First-principles data

Task: estimate the r2SCAN meta-GGA result for LiNi2Si (space group Fm-3m) (remark: not checked against measurements).
Answer: ρλ at constant λ 6.31 ×10⁻¹⁶ Ω m²

Q: What does r2SCAN+rVV10 give for P42/nmc-phase ZrO2 whose cation sites are 3.12% Sr and whose O sites are 1.56% vacant, the vacancies compensating the dopant (epitaxially strained to the (001) plane of the polar phase at +1% biaxial strain, in its own lowest-energy orientation, single Zr31SrO63 SQS) (remark: the tetragonal cell is distorted, and is tetragonal only on average)?
A: The average Born effective charge of Sr is 2.64 e, the average Born effective charge of Zr is 5.35 e and the average Born effective charge of O is -2.68 e.

Task: estimate the LC-ωPBE-D3(BJ)/SMD//B3LYP-D4 with no outer waters result for the displacement of 2 H2O from [Cd(H2O)7]²⁺(aq) by C2H3N3(aq) to form [Cd(C2H3N3)(H2O)5]²⁺(aq) (ligand, in any protonation state: 1,2,4-triazole) (remark: the same calculation in ωB97M-V/SMD missed its lab check; the method's mean absolute error on like measurements is 8.8 log units).
Answer: log10 K_assoc at T = 25 °C 4.0

Q: What does rev-vdW-DF2//r2SCAN+rVV10 give for the etch step *Ru + *O → RuO(g) (the Ru is an adatom, and takes O from the terrace) on (0001) surface of ruthenium carrying 1.0 O per nm² on the terrace (surface unit cell of 1.01 nm²) (remark: not checked against measurements; its electronic state is in doubt)?
A: The activation energy is 0.31 eV and the reverse barrier from the adsorbed products is 0.13 eV.

Task: estimate the HSE06-D3(BJ) on r2SCAN+rVV10 geometries result for one Xe atom on free-standing monolayer h-BN with a four-atom hole (one N and its three neighbours) whose 6 rim atoms are replaced by O (in its physisorption well).
Answer: theoretical E_gap(Γ) for a sheet supercell of 68 atoms 5.83 eV

Task: estimate the ωB97M-V//ωB97X-D3(BJ) result for the electron-impact fragmentation of MoCl2(CO) gas into the anion MoCl2⁻ and the cation CO⁺ (remark: not checked against measurements; a ground state's spin is unsure).
Answer: reaction threshold energy from thermochemistry at 0 K 12.84 eV

Task: estimate the HSE06 hybrid DFT result for a substitutional lithium atom in elemental silicon (q = -1, spin state 2S = 2) (remark: rough, as its electronic state depends on the k-points; rough, as an atom is too loosely held to be harmonic).
Answer: k_stretch(Li–Si) for the nearest Si 3.9 eV/Å² and k_stretch(Li–Si) for the 2nd–4th closest Si atoms to Li 3.3 eV/Å²

Q: What does r2SCAN+rVV10 give for the reaction SiHCl3(g) → SiHCl2* + Cl* (dissociative adsorption; SiHCl2 goes to the Ge atom and Cl to the Si atom) at the two atoms of one dimer (bare Si and bare Ge) on H-terminated Si0.5Ge0.5(001)-(2×1) apart from the reaction site, pseudomorphically strained to Si (−2.0%) (surface cell area 2.36 nm²) (remark: one random arrangement of the alloy)?
A: The new Si-Ge bond length in the product is 2.37 Å and the new Cl-Si bond length in the product is 2.08 Å.

Q: What does DD-PBE0 on HSE06 geometries give for a vacancy on the oxygen sublattice complexed with carbon at the nitrogen position in sinoite (disilicon dinitride oxide) (charge +2, spin 1/2, about C1 symmetry, nucleus: O with 2 Si at 1.61 to 1.63 Å, 2.77 Å from the atom with the most spin)?
A: The ¹⁷O hyperfine coupling (Axx + Ayy + Azz)/3 is -19.0 MHz, the ¹⁷O dipolar hyperfine coupling T (A∥ = a_iso + 2T) is -3.16 MHz, the ¹⁷O quadrupole coupling constant is -5.16 MHz and the net spin within the atom's Voronoi cell is 0.021 electrons.

Task: estimate the DLPNO-CCSD(T)/CBS//B3LYP-D4 plus ωB97M-V/SMD solvation with no outer waters result for the reaction [Al(H2O)6]³⁺ + C6H4O2²⁻ ⇌ [Al(C6H4O2)(H2O)4]⁺ + 2 H2O in aqueous solution (ligand, in any protonation state: catecholate) (remark: the same calculation in ωB97M-V/SMD missed its lab check; the method's mean absolute error on like measurements is 9.5 log units).
Answer: log10 K_assoc at T = 25 °C 41.4

Q: What does LAK on r2SCAN geometries give for an H atom (neighbours Ga at 1.65 Å (which has 4 O), In at 2.09 Å (5 O); nearest O at 2.52 and 2.52 Å) at an O vacancy holding one H (charge -1; as H on metal; the missing O was bonded to 3 In and 1 Ga; nearest metals Ga at 2.0 Å, Ga at 2.2 Å, In at 2.3 Å, In at 2.3 Å and In at 2.9 Å) in InGaZnO4 in the amorphous phase (remark: such values missed their lab check, which had only other elements; a learned potential made the glass; metals trap two of the electrons, and in HSE06 such forms are almost never as stable as charge +1; includes a lasting rearrangement of the glass)?
A: The NQCC C_Q for ²H is 0.075 MHz and the EFG asymmetry parameter η is 0.09.

Q: What does DD-PBE0 give for O interstitial in amorphous In-Zn-O (In:Zn = 5:1) (peroxide site, bond lengths at q = 0: O(1)–Zn 1.95 Å, O(1)–In 2.36 Å, O(2)–Zn 2.12 Å, O(2)–In 2.15 Å) (remark: a learned potential made the glass; not checked against measurements, and a related check on crystals missed; a single hole may be bound too weakly; one site in one model)?
A: The (0/-) acceptor level below the conduction band is -0.13 eV, the (-/2-) double acceptor level below the conduction band is 1.30 eV, the (0/-) acceptor level above the valence band is 2.68 eV and the (-/2-) double acceptor level above the valence band is 1.24 eV.